crystal & space group & system & functional & remark & result \\
\hline
InAl$_{2}$P$_{2}$As & #119 & - & SevenNet-l3i5 (machine-learned potential) & without LO-TO splitting & top optical phonon 390 cm⁻¹ \\
Li2ZnSi & F-43m & - & LDA & doubtful: the gap is so narrow that the bands may be crossed or inverted & calculated smallest direct gap 1.316 eV \\
hafnium tin selenide HfSnSe$_{4}$ & #11 & two-dimensional (2D) nanosheet, 2 ML & rev-vdW-DF2 & - & ionization potential 6.0 eV \\
Ga$_{2}$GeSe & #122 & - & GGA-PBEsol & - & volume 24 Å³ per atom \\
Sc$_{4}$Zn intermetallic & #139 & (101) face, 6.4-Å-thick slab & r²SCAN & - & mean distance to the nearest neighbour 2.829 Å; distance between the film's outermost nuclei 4.999 Å; shortest distance between two atoms 2.577 Å \\
RhTeBr & #156 & two-dimensional (2D) nanosheet, 3 ML & HSE06+D3(BJ) & - & calculated band gap 0.9 eV \\
calcium titanium nitride CaTiN$_{2}$ & #59 & (100) face, 5.4-Å-thick slab & optB88-vdW & - & calculated smallest direct gap 1.727 eV \\
Au$_{2}$Ag$_{7}$Ga$_{2}$ intermetallic & #12 & (010) face, 12.0-Å-thick slab & HSEsol & doubtful: it includes the strain energy of another functional's geometry & surface energy 1.2 J/m² \\
ordered Ba$_{0.5}$Sr$_{0.5}$ZrAs$_{2}$O$_{8}$ & #12 & - & GGA-PBEsol & - & volume 16 Å³ per atom \\
Mg3Ga13 & Amm2 & - & r²SCAN & - & lattice constant a 8.247 Å; lattice constant b 8.301 Å; lattice constant c 8.399 Å \\
zirconium aluminum silicide Zr$_{2}$AlSi$_{2}$ & #15 & (010) face, 5.2-Å-thick slab & HSE & - & calculated band gap 0.0 eV \\
Ga₂MnWO₈ & Cmmm & - & PBEsol+U & - & net moment 0.2 μB per atom \\